Computed values

When AuFe₈B₈ [Pmmn] is calculated with r2SCAN meta-GGA, the V/N is 8.6 Å³/atom. When As2Se3 [P21/m] is calculated with r²SCAN+rVV10, the net spin moment is 0.00 μ_B/atom. When Co₃CsGe₄ [R-3m] is calculated with r²SCAN+rVV10, the area-weighted mean surface energy from the Wulff construction is 0.28 J m-2, the proportion of the equilibrium particle surface occupied by the dominant facet type is 80 %, the equilibrium morphology flatness is 8.23 and the elongation of the Wulff shape is 1. When TlO(OH) [Cmc21] is calculated with HSE06 hybrid DFT, the calculated band gap is 1.45 eV. We ran r2SCAN meta-GGA on the V_Cu (q = 0) defect in InCd₂CuS₄ [I-42m] (Cu-rich growth conditions) and found that its formation enthalpy is 0.90 eV. We ran GGA-PBEsol on Th₃Ca₂Ge₃ [P6₃/mcm] and found that its net spin moment is 0.00 μ_B/atom. When Si₃N₄ [P6₃/m] is calculated with r2SCAN meta-GGA, the bulk elastic modulus is 183 GPa. As measured, Si3N4 (γ, Fd-3m) has a bulk modulus of 308 GPa. When Re2Al2GeSi [Amm2] is calculated with r2SCAN meta-GGA, the V/N is 13.9 Å³/atom.